[B3LYP-D4/C-PCM with no outer waters] neutral complex [Mn(C₄H₄O₆)(H₂O)₃] in water, octahedral, sextet, ligand bound by 1 alcohol OH and 2 carboxyl O, protonated at alcohol O and coordinated alcohol O; ligand, in any protonation state: L-tartrate: min. Mn–O bond length (ligand carboxyl O) = 2.145 Å, largest distance from Mn to a coordinated carboxyl O atom = 2.159 Å, bond length from Mn to the ligand's alcohol OH = 2.269 Å, distance from Mn to the nearest coordinated water oxygen = 2.206 Å, d_max(Mn–OH2) = 2.229 Å